Computed values

When wurtzite AlN with Li on 12.5% of the cation sites and P on 12.5% of the cation sites (stress-free, one quasi-random Al36Li6P6N48 cell) is calculated with DFT (PBEsol), the static dielectric constant perpendicular to c at fixed strain is 10.10 and the clamped static relative permittivity along the c axis is 12.07.